Calculated properties

zinc-blende gallium arsenide, N_{As}-Be_{Ga} pair, charge -1, atom: N with 1 Be at 1.77 Å and 3 Ga at 2.06 to 2.07 Å, part of the defect | PBEsol ΔSCF on r2SCAN geometries (remark: such values missed their lab check; one k-point can split like atoms by about 0.3 eV) | core-level N 1s binding-energy shift (relative to N on As's site at charge 0) -0.35 eV
hydroxylated monoclinic ZrO2(-111), with 4.5 bridging OH per nm², N atom (in C10H31N5Ta; bonded to 2 C and Ta; one of 4 alike) of reacted Ta(NMe2)5 (turned into C10H31N5Ta (with H from the slab, on O)), coverage 0.75 per nm² | r2SCAN ΔSCF on r2SCAN+rVV10 geometries (remark: not checked against measurements; other products may be lower) | core-level N 1s binding-energy shift (relative to N bonded to 2 C and Ta in gaseous Ta(NMe2)5, a mean over 5 such atoms) -0.35 eV | initial-state part of the N 1s shift (relative to N bonded to 2 C and Ta in gaseous Ta(NMe2)5, a mean over 5 such atoms) 0.57 eV | final-state (screening) part of the N 1s shift (relative to N bonded to 2 C and Ta in gaseous Ta(NMe2)5, a mean over 5 such atoms) -0.92 eV